DFT results

Formula & Space group & Case & Functional & Density of states within about 0.4 eV of the Fermi energy [states/eV per atom] \\
\hline
Nb2CrCo3 & P6_3/mmc & - & DFT (r2SCAN) & 1.138 \\
PtCuAl4 & P4/mmm & Ag-on-Cu substitution (Ag_Cu), 1-in-4 replacement & DFT (PBEsol) & 0.346 \\
Hf2Ti3CN4 & R-3m & W-on-Ti substitution (W_Ti) (site 2 of 2), 1-in-12 replacement & r2SCAN+D3(BJ)-ATM+SOC & 0.364 \\
BaGe3 & P6_3/mmc & - & DFT-LDA & 0.317 \\
Ge3Sn & P3m1 & - & DFT (PBE) & 0.115 \\
C15 ScAl2 & Fd-3m & Mg-on-Sc substitution (Mg_Sc), 1-in-8 replacement & rSCAN & 0.467 \\
B20 nickel monosilicide & - & - & DFT-LDA & 0.345 \\
PdInSn & P3m1 & neutral Sn monovacancy (V_Sn), simulation box of 27 atoms & WC & 0.462 \\
RuIrO4 & P-42_1m & neutral O monovacancy (V_O) (next to 2 Ir and 1 Ru), simulation box of 24 atoms & DFT (PBEsol) & 0.495 \\
AlB2-type VB2 & P6/mmm & O substituting for B, 1 in 16 & DFT (PBE) & 0.408 \\
Ni3Ag3Al2 & Pmm2 & Cd substituting for Al (site 1 of 2), 25% Cd & DFT (PBE) & 0.615 \\
InBP2 & R3m & Pb-on-In substitution (Pb_In), 1-in-7 replacement & DFT (PBE) & 0.170 \\
HfTa2C3 & P2/m & Nb-on-Ta substitution (Nb_Ta) (site 2 of 3), with 12.5% niobium & DFT (PBEsol) & 0.289 \\
Si2CGe & R3m & P-on-C substitution (P_C), 1-in-7 replacement & DFT (PBEsol) & 0.227 \\
IrCuAl4 & I422 & - & PBE+SOC & 0.420 \\
NbPS & Immm & - & DFT (r2SCAN) & 0.444 \\